formula  symmetry  functional  remark  result  lab value
Pb2GeSiO6  Pmn21  r2SCAN  -  D_calc 6.19 g/cm3; cohesive energy per atom 5.07 eV atom⁻¹  -
Ni2 S3 Ti1  P6_3/mmc  r2SCAN+rVV10  -  largest atomic magnetic moment 1.02 μB; saturation magnetization 0.00 T; magnitude of the spin polarization at the Fermi level 0.0 %  -
Ba1 Br4 S1 Tl4  I4/mmm  HSE06  -  computed smallest valence-to-conduction band separation at the same k-point 2.82 eV  -
Cu1 F4 Mn1  I4/mcm  r2SCAN  -  spin-spiral energy gain over the lowest collinear state 0.0 meV per magnetic atom; spin-spiral rotation angle per unit length 0 ° per nm; deviation from collinearity of the nearest mutually rotated spins in the spin spiral 0.00 degrees; fraction of the spin-twist energy cost canceled by competing exchange interactions 45 %  -
Cu3 K1 Te3  Immm  r2SCAN+rVV10  -  total magnetic moment per atom 0.00 μ_B/atom  -
As1 Cu3 Se4  Pmn2_1  r2SCAN  -  E_f -0.19 eV atom⁻¹  As1 Cu3 Se4 (I-42m): formation enthalpy = -157.2 kJ/mol (298 K, EMF)
B1 Li1 Si1  F-43m  HSE06  -  E_f -0.17 eV atom⁻¹  -
Ra1 Te4 Tl2  P4/nbm  r2SCAN  -  E_f -0.70 eV atom⁻¹  -
Mn2 O6 Ta1 V1  R3  r2SCAN  -  E_f -2.52 eV atom⁻¹  -
Co2 Rh1 Se4  Imma  r2SCAN+rVV10  -  D_calc 6.90 g/cm3; energy above the lowest-energy combination of other phases 5 meV/atom; cohesive energy per atom 4.20 eV atom⁻¹  -
Li1 Lu2 Nb1 O6  Pmn2_1  r2SCAN  -  computed smallest valence-to-conduction band separation at the same k-point 3.88 eV  -
Al1 Fe1 O6 Pr2  I4/mmm  r2SCAN  -  E_f -3.07 eV atom⁻¹  -
NaLi4Ba  F-43m  r2SCAN  -  computed Eg 0.00 eV  -
Heusler Ba2HgSn  -  PBE  -  D_calc 6.47 g/cm3; cohesive energy per atom 2.43 eV atom⁻¹  -
BaAg2O4  Cmmm  r2SCAN+rVV10  -  atomic volume 16.9 Å³ per atom  -
F15 Sc3 V2  P2/m  r2SCAN+U  -  computed Eg 1.88 eV  -
Bi2 Cl1 Ho1 O4  P4/mmm  r2SCAN+rVV10  -  E_f -2.32 eV atom⁻¹  -
Zn2Mn3O8  R-3m  r2SCAN  -  E_f -1.84 eV atom⁻¹  -
Co4 K1 S4  Cmmm  r2SCAN  -  D_calc 3.60 g/cm3; energy above the lowest-energy combination of other phases 61 meV/atom; cohesive energy per atom 4.09 eV atom⁻¹; electronic density of states at the Fermi level N(EF) 0.19 per eV per atom  -
Li2 Lu1 O4 Sc1  I-4m2  r2SCAN  -  E_f -3.20 eV atom⁻¹  -
Ba3 Fe2 O9 Ti1  P3m1  r2SCAN  the magnetic order is undecided  total magnetic moment per atom 0.53 μ_B/atom  -
Se1 Te1 Ti1  P3m1  r2SCAN+D4  -  D_calc 5.61 g/cm3; energy above the lowest-energy combination of other phases -9 meV/atom; electronic density of states at the Fermi level N(EF) 0.33 per eV per atom  Se1 Te1 Ti1 (CdI2 type, P-3m1): density = 5.79 g/cm³ (X-ray diffraction)
Lu1 Mo1 N3  R3c  HSE06  -  computed Eg 2.17 eV  -
Bi2 Cs1 F7  P-3m1  r2SCAN+rVV10  -  atomic volume 15.9 Å³ per atom  -